DFT results

Formula, Symmetry, Functional, States at the Fermi level per eV per atom of its element (Ta 5d), States at the Fermi level per eV per atom of its element (Pt 5d)
orthorhombic TaPt2, Cmcm, DFT (r2SCAN), 0.50, 0.14